DFT results

(2,4-dimethylpentadienyl)(ethylcyclopentadienyl)ruthenium adsorbed on a full inhibitor layer of butylphosphonic acid (bound by BuPO3H2 + OH* → PC4H10O3* + H2O; 3.4 per nm²) on a-SiO2 slab with 4.1 surface OH per nm² (1.45 nm² cell) was studied in transition-state theory on optB88-vdW//r2SCAN+rVV10 (remark: not checked against measurements; one patch of a glass that a learned potential made; the slab has a lower form; with estimated vibrations), where its E_a(molecular desorption, 250 °C) in the Arrhenius rate law equals 0.96 eV, its 150 °C rate constant for desorption as the intact molecule, as log10(k/s⁻¹) equals 7.4, its 250 °C rate constant for desorption as the intact molecule, as log10(k/s⁻¹) equals 9.6 and its 350 °C rate constant for desorption as the intact molecule, as log10(k/s⁻¹) equals 11.1.
Within transition-state theory on optB88-vdW//r2SCAN+rVV10, the reaction [C5H7O2]* + HfCl4 → Cl* + [C5H7O2]HfCl3* at a full inhibitor layer of acetylacetone (enol) (bound by Hacac + OH* → C5H7O2* + H2O; 2.8 per nm²) on Cu2O(100) surface bearing 5.6 bridging OH groups per nm², representing the native oxide of copper (1.43 nm² cell, gas at 10 Pa) (remark: not checked against measurements; a product has no bond to the surface, and might desorb; from a constrained structure, not a true saddle; other bonds change too; with estimated vibrations) is found to have a log10 of the reverse rate constant in s⁻¹ at 250 °C of 1.7.